tetragonal SnBi (space group I-4m2, no. 119), (100) surface plane / RPBE / WF 4.01 eV
dhcp lanthanum metal, (10-10) surface plane / r2SCAN+rVV10 / WF 3.19 eV; vs lab value: La (α, hexagonal, P63/mmc): work function 3.5 eV
tetragonal Ta3Si (space group P4_2/n, no. 86), (101) surface plane / r2SCAN+rVV10 / WF 4.38 eV
C15 HfNi2 (space group Fd-3m, no. 227), (211) surface plane, no spin / GGA-PBEsol / WF 4.32 eV
tetragonal NaPt4Ga2 (space group P4_2/mnm, no. 136), (301) surface plane / r²SCAN / WF 4.16 eV
cubic Hf2TcOs (space group Fm-3m, no. 225), (211) surface plane / r²SCAN / WF 3.81 eV
η6-Cu5Sn4, (10-1) surface plane / r²SCAN / WF 4.39 eV
tetragonal Ce2SbTe (space group P4/mmm, no. 123), (110) surface plane / r2SCAN+rVV10 / WF 3.11 eV
rhombohedral Y2Al3Si (space group R-3m, no. 166), (0001) surface plane / r²SCAN / WF 2.93 eV
rock-salt neodymium monoantimonide, (100) surface plane / r²SCAN / WF 4.03 eV
hexagonal Ti3Se4 (space group P6_3/m, no. 176), (21-30) surface plane / GGA-PBEsol / WF 4.63 eV
monoclinic LaAu2In3 (space group C2/m, no. 12), (100) surface plane / r²SCAN / WF 4.02 eV
orthorhombic Zr5Si4 (space group Pnma, no. 62), (101) surface plane / r²SCAN / WF 3.85 eV
tetragonal SrRh2P2 (space group I4/mmm, no. 139), (001) surface plane / r²SCAN / WF 1.65 eV
triclinic Pd2Cu13 (space group P-1, no. 2), (1-21) surface plane / r²SCAN / WF 4.82 eV
orthorhombic Dy3SiS2 (space group Immm, no. 71), (103) surface plane / r²SCAN / WF 3.05 eV